{"compound": "tetragonal zirconium oxide", "space_group": "#85", "method": "r2SCAN shifted to the HSE06 gap", "absorption threshold for vertical transitions at α = 1 μm⁻¹ [eV]": 5.35, "theoretical excess of the optical onset over the energy gap [eV]": 0.33, "absorption threshold for vertical transitions at α = 10 μm⁻¹ [eV]": 5.78, "α_direct at λ = 589 nm [per μm]": 0.00, "maximum theoretical PV efficiency for a 0.5-micrometer-thick absorber (direct absorption only) [%]": 0.0}
{"compound": "triclinic C16H26Cl2CoN2O2", "space_group": "#2", "method": "r2SCAN+rVV10 shifted to the HSE06 gap", "absorption threshold for vertical transitions at α = 1 μm⁻¹ [eV]": 6.09, "theoretical excess of the optical onset over the energy gap [eV]": 2.20, "absorption threshold for vertical transitions at α = 10 μm⁻¹ [eV]": 6.40, "α_direct at λ = 589 nm [per μm]": 0.00, "maximum theoretical PV efficiency for a 0.5-micrometer-thick absorber (direct absorption only) [%]": 0.0}
{"compound": "tetragonal La2Cu2O5", "space_group": "#84", "method": "r2SCAN", "valence-band hole effective mass within the ab plane [m_e]": 20, "m_h* along c [m_e]": 12}
{"compound": "tetragonal Sc2ZrPdO", "space_group": "#123", "method": "r2SCAN", "wavelength of the reflectance dip [nm]": 630, "reflectivity at the dip [%]": 46}
{"compound": "monoclinic Na2CeVF8", "space_group": "#10", "method": "r2SCAN+U", "separation of the two highest valence bands in the VBM spin channel [eV]": 1.01}
{"compound": "cubic Sr2FeRuO6", "space_group": "#225", "method": "r2SCAN+U shifted to the HSE06 gap", "α_direct at λ = 589 nm [per μm]": 0.00, "maximum theoretical PV efficiency for a 0.5-micrometer-thick absorber (direct absorption only) [%]": 8.3}
{"compound": "monoclinic NiInS2", "space_group": "#9", "method": "HSE06", "theoretical VBM–CBM gap [eV]": 0.15}
{"compound": "hexagonal Pd2CuZn6", "space_group": "#191", "method": "r2SCAN", "wavelength of the reflectance dip [nm]": 430, "reflectivity at the dip [%]": 47}